Within ωB97M-V/SMD//B3LYP-D4, Si–O bond cleavage in Si(OH)3-OSiH3 (SiO2 cluster model) by two HF molecules in aqueous solution (3 further explicit waters, etchant at 1 mol/L, its parts already together, associative path) (remark: this method missed its lab check; the change with temperature is unreliable) is found to have an activation free energy at 80 °C (largest rise from the reactants or any earlier minimum) of 68.7 kJ/mol and a log10 k (Eyring, per bond, k in s⁻¹, 80 °C, 1 M preassociated etchant) of 2.7.
wet-chemical Ge-H bond oxidation by aqueous H2O2 in a GeH(SiH3)(OH)-H cluster representing SiGe (3 further explicit waters, etchant at 1 mol/L, one-step oxidation) was studied in ωB97M-V/SMD//B3LYP-D4 (remark: this method missed its lab check; the change with temperature is unreliable; B3LYP-D4 and ωB97M-V disagree, so the saddle may be misplaced; probably too high, as this functional overestimates saddles with a long O-O bond; ωB97M-V's barriers for Ge and SiGe are far above those from measured etch rates), where its activation free energy at 80 °C (largest rise from the reactants or any earlier minimum) equals 172.1 kJ/mol and its per-bond log10 TST rate (rate in s⁻¹) for 1 M etchant at T = 80 °C equals -12.6.
Within ωB97M-V/SMD//B3LYP-D4, Ga–Sb bond cleavage in GaCl2(H2O)-SbH2 (a cluster model of GaSb) by HBr in aqueous solution (3 further explicit waters, etchant at 1 mol/L, its parts already together, a path on which the metal first binds the new group) (remark: this method missed its lab check; the change with temperature is unreliable; the metal has fewer neighbors than in many solids, so may react far more easily than its film; the metal may hold too few waters; ωB97M-V's barriers on metals are below measured ones) is found to have an activation free energy at 80 °C (largest rise from the reactants or any earlier minimum) of 76.3 kJ/mol and a log10 k (Eyring, per bond, k in s⁻¹, 80 °C, 1 M preassociated etchant) of 1.6.
Within ωB97M-V/SMD//B3LYP-D4, Si-N bond breaking by F⁻(aq) in SiCN modeled as a Si(NH2)3-N(CH3)2 cluster (3 further explicit waters, etchant at 1 mol/L, associative path) (remark: this method missed its lab check; the change with temperature is unreliable; ωB97M-V's Si-N barriers are far below those from measured etch rates) is found to have an activation free energy at 80 °C (largest rise from the reactants or any earlier minimum) of 83.0 kJ/mol and a per-bond log10 TST rate (rate in s⁻¹) for 1 M etchant at T = 80 °C of 0.6.
Within ωB97M-V/SMD//B3LYP-D4, the aqueous cleavage of the Si-O bond of Si(OH)2-O in the ring Si(OH)2O(Si(OH)2O) (a cluster model of strained SiO2) by H3PO4 (3 further explicit waters, etchant at 1 mol/L, associative path) (remark: this method missed its lab check; the change with temperature is unreliable) is found to have an activation free energy at 80 °C (largest rise from the reactants or any earlier minimum) of 32.8 kJ/mol, a per-bond log10 TST rate (rate in s⁻¹) for 1 M etchant at T = 80 °C of 8.0, an activation free energy at 160 °C (largest rise from the reactants or any earlier minimum) of 51.9 kJ/mol and a per-bond log10 TST rate (rate in s⁻¹) for 1 M etchant at T = 160 °C of 6.7.
the aqueous oxidation of the Si-H bond of Si(SiH3)3-H (a cluster model of silicon) by H2O2 with NH3 (3 further explicit waters, etchant at 1 mol/L, its parts already together, multistep oxidation) was studied in ωB97M-V/SMD//B3LYP-D4 (remark: this method missed its lab check; the change with temperature is unreliable; probably too high, as this functional overestimates saddles with a long O-O bond), where its activation free energy at 80 °C (largest rise from the reactants or any earlier minimum) equals 138.1 kJ/mol and its log10 k (Eyring, per bond, k in s⁻¹, 80 °C, 1 M preassociated etchant) equals -7.6.
Within ωB97M-V/SMD//B3LYP-D4, the aqueous cleavage of the Ge-Si bond of Ge(SiH3)(OH)2-SiH3 (a cluster model of SiGe) by water (helped by ethylenediamine) (3 further explicit waters, etchant at 1 mol/L, associative path) (remark: this method missed its lab check; the change with temperature is unreliable; ωB97M-V's barriers for Ge and SiGe are far above those from measured etch rates) is found to have an activation free energy at 80 °C (largest rise from the reactants or any earlier minimum) of 105.0 kJ/mol and a per-bond log10 TST rate (rate in s⁻¹) for 1 M etchant at T = 80 °C of -2.7.
Within ωB97M-V/SMD//B3LYP-D4, the bond-cleaving attack of water, assisted by F⁻, on the Si–N bond of the Si3N4 cluster model Si(NHSiH3)2(OH)-NHSiH3 in the aqueous phase (3 further explicit waters, etchant at 1 mol/L, associative path) (remark: this method missed its lab check; the change with temperature is unreliable; ωB97M-V's Si-N barriers are far below those from measured etch rates) is found to have an activation free energy at 80 °C (largest rise from the reactants or any earlier minimum) of 102.9 kJ/mol and a per-bond log10 TST rate (rate in s⁻¹) for 1 M etchant at T = 80 °C of -2.4.
Si–C bond cleavage by aqueous HF2⁻ in the low-k organosilicate cluster model Si(OSiH3)2(OH)-CH3 (3 further explicit waters, etchant at 1 mol/L, associative path) was studied in ωB97M-V/SMD//B3LYP-D4 (remark: this method missed its lab check; the change with temperature is unreliable), where its activation free energy at 80 °C (largest rise from the reactants or any earlier minimum) equals 169.1 kJ/mol and its per-bond log10 TST rate (rate in s⁻¹) for 1 M etchant at T = 80 °C equals -12.1.
Within ωB97M-V/SMD//B3LYP-D4, the aqueous cleavage of the Ge-Ge bond of GeH2(GeH3)-GeH3 (a cluster model of germanium) by two HF (3 further explicit waters, etchant at 1 mol/L, its parts already together, direct path with no adduct) (remark: this method missed its lab check; the change with temperature is unreliable; ωB97M-V's barriers for Ge and SiGe are far above those from measured etch rates) is found to have an activation free energy at 80 °C (largest rise from the reactants or any earlier minimum) of 172.9 kJ/mol and a log10 k (Eyring, per bond, k in s⁻¹, 80 °C, 1 M preassociated etchant) of -12.7.
the aqueous cleavage of the Si-Si bond of SiH2(OH)-SiH2CH3 (a cluster model of carbon-doped silicon) by water (3 further explicit waters, in pure water, direct path with no adduct) was studied in ωB97M-V/SMD//B3LYP-D4 (remark: this method missed its lab check; the change with temperature is unreliable), where its activation free energy at 80 °C (largest rise from the reactants or any earlier minimum) equals 138.4 kJ/mol, its log10 of the per-bond transition state theory rate in s⁻¹ at 80 °C in pure H2O equals -7.6, its activation free energy at 160 °C (largest rise from the reactants or any earlier minimum) equals 150.8 kJ/mol and its log10 of the per-bond transition state theory rate in s⁻¹ at 160 °C in pure H2O equals -5.2.
Within ωB97M-V/SMD//B3LYP-D4, the oxidation of the Si–H bond in the silicon cluster model SiH(SiH3)2–H by ClO⁻ in aqueous solution (3 further explicit waters, etchant at 1 mol/L, multistep oxidation) (remark: this method missed its lab check; the change with temperature is unreliable) is found to have an activation free energy at 80 °C (largest rise from the reactants or any earlier minimum) of 108.9 kJ/mol and a per-bond log10 TST rate (rate in s⁻¹) for 1 M etchant at T = 80 °C of -3.2.
Within ωB97M-V/SMD//B3LYP-D4, Si–N bond cleavage in the silicon nitride cluster model Si(NH2)2F-NHSiH3 by HF with H3PO4 in aqueous solution (3 further explicit waters, etchant at 1 mol/L, its parts already together, associative path) (remark: this method missed its lab check; the change with temperature is unreliable; probably overstates the barrier, as another protonated group would leave first; ωB97M-V's Si-N barriers are far below those from measured etch rates) is found to have an activation free energy at 80 °C (largest rise from the reactants or any earlier minimum) of 37.4 kJ/mol, a log10 k (Eyring, per bond, k in s⁻¹, 80 °C, 1 M preassociated etchant) of 7.3, an activation free energy at 160 °C (largest rise from the reactants or any earlier minimum) of 46.8 kJ/mol and a log10 k (Eyring, per bond, k in s⁻¹, 160 °C, 1 M preassociated etchant) of 7.3.
wet-chemical Si-H bond oxidation by aqueous H2O2 in a Si(GeH3)3-H cluster representing SiGe (3 further explicit waters, etchant at 1 mol/L, multistep oxidation) was studied in ωB97M-V/SMD//B3LYP-D4 (remark: this method missed its lab check; the change with temperature is unreliable), where its activation free energy at 80 °C (largest rise from the reactants or any earlier minimum) equals 156.3 kJ/mol and its per-bond log10 TST rate (rate in s⁻¹) for 1 M etchant at T = 80 °C equals -10.3.
the aqueous cleavage of the B-N bond of B(OH)2-NHB(NH2)2 (a cluster model of boron nitride) by acid hydrolysis with H3O⁺ (3 further explicit waters, etchant at 1 mol/L, associative path) was studied in ωB97M-V/SMD//B3LYP-D4 (remark: this method missed its lab check; the change with temperature is unreliable), where its activation free energy at 80 °C (largest rise from the reactants or any earlier minimum) equals 44.7 kJ/mol, its per-bond log10 TST rate (rate in s⁻¹) for 1 M etchant at T = 80 °C equals 6.3, its activation free energy at 160 °C (largest rise from the reactants or any earlier minimum) equals 59.8 kJ/mol and its per-bond log10 TST rate (rate in s⁻¹) for 1 M etchant at T = 160 °C equals 5.7.
Within ωB97M-V/SMD//B3LYP-D4, the aqueous cleavage of the Ti-N bond of Ti(OOH)(OH)2-NHTi(OH)3 (a cluster model of titanium nitride in peroxide) by HF2⁻ (3 further explicit waters, etchant at 1 mol/L, a path on which the metal first binds the new group) (remark: this method missed its lab check; the change with temperature is unreliable; the metal has fewer neighbors than in many solids, so may react far more easily than its film; the metal may hold too few waters; ωB97M-V's barriers on metals are below measured ones; forms with a further bridge, which can be much lower, were left out) is found to have an activation free energy at 80 °C (largest rise from the reactants or any earlier minimum) of 35.1 kJ/mol and a per-bond log10 TST rate (rate in s⁻¹) for 1 M etchant at T = 80 °C of 7.7.